nickel monosilicide (Pnma), MnP-type, b < a < c, uniaxial tension along [010], all other stress components relaxed; r2SCAN; minimum Si–Si distance at maximum stress among atoms that are neighbors in the unstrained crystal 2.84 Å; maximum Si-Si distance at maximum stress among pairs that are neighbors at zero strain 2.84 Å; smallest nickel–silicon separation at maximum stress between atoms that were neighbours at zero strain 2.31 Å; longest Ni-Si distance at maximum stress among pairs that are neighbours in the undeformed lattice 2.51 Å; minimum Ni–Ni distance at maximum stress among atoms that are neighbors in the unstrained crystal 2.56 Å; maximum Ni-Ni distance at maximum stress among pairs that are neighbors at zero strain 2.63 Å
the (433) twin boundary in C11b WSi2; r2SCAN; smallest distance between two Si atoms 2.44 Å; shortest Si–W interatomic distance 2.41 Å; smallest distance between two W atoms 3.02 Å
D88 pentatitanium trisilicide; rev-vdW-DF2; d_min(Si-Si) 3.020 Å; minimum Si-Ti distance 2.556 Å; d_min(Ti-Ti) 2.552 Å
Σ17 STGB with boundary plane (410) and tilt axis [001] in cubic-diamond Si; r2SCAN; smallest Si-Si interatomic spacing 2.30 Å
β-ZrSi (Cmcm); rev-vdW-DF2; d_min(Si-Si) 2.452 Å; minimum Si-Zr distance 2.737 Å; d_min(Zr-Zr) 3.377 Å
cobalt disilicide (Fm3̄m), fluorite structure, uniaxial compression along [100], other stress components relaxed; r2SCAN (remark: past the first instability in r2SCAN); minimum Si–Si distance at maximum stress among atoms that are neighbors in the unstrained crystal 1.86 Å; maximum Si-Si distance at maximum stress among pairs that are neighbors at zero strain 3.04 Å; smallest cobalt–silicon separation at maximum stress between atoms that were neighbours at zero strain 2.34 Å; longest Co-Si distance at maximum stress among pairs that are neighbours in the undeformed lattice 2.34 Å